Simulation summary

According to PBEsol+D3, C20H20AsF6O4S12 [#2] (pressurized to 3 GPa) has a DOS near EF (about ±0.4 eV) of 0.067 states/eV per atom.
At the PBEsol+SOC level, LuGa3 [#139] shows a DOS near EF (about ±0.4 eV) of 0.474 states/eV per atom.
According to optPBE-vdW, Na2VS2F [#12] (+2.25% [010]/[100] shear strain) has a DOS near EF (about ±0.4 eV) of 0.432 states/eV per atom and a maximum local spin moment of 1.519 μ_B.
According to HSEsol, Zr2TiV6Mn3 [#71] has a DOS near EF (about ±0.4 eV) of 0.743 states/eV per atom.
According to DFT (r2SCAN), LaCeCu2Ge2 [P-6m2] (on the lattice of LaCeCu2Si2) has a DOS near EF (about ±0.4 eV) of 0.674 states/eV per atom, an electron spin polarization in an energy window around EF of 38.96 % and a maximum local spin moment of 0.934 μ_B.
At the DFT-PBEsol level, Mn2RuGa [#123] shows a DOS near EF (about ±0.4 eV) of 0.727 states/eV per atom and a maximum local spin moment of 2.848 μ_B.
According to r2SCAN+D3(BJ), niobium diselenide (NbSe2) [#186] (+1% axial strain in the [11-20] direction) has a DOS near EF (about ±0.4 eV) of 0.723 states/eV per atom, a strain energy of 0.755 meV per atom and a longitudinal stress in uniaxial tension (+) or compression (−) of 1.290 GPa.
According to DFT (r2SCAN), Ruddlesden–Popper Sr4Cr3O10 (biaxially strained by +0.8% in the (001) plane) (remark: not the ground state) has a DOS near EF (about ±0.4 eV) of 0.435 states/eV per atom, an electron spin polarization in an energy window around EF of 99.91 %, a maximum local spin moment of 2.094 μ_B, a strain energy of -1.387 meV per atom and an average in-plane stress (σxx + σyy)/2 (tensile > 0) of 1.249 GPa.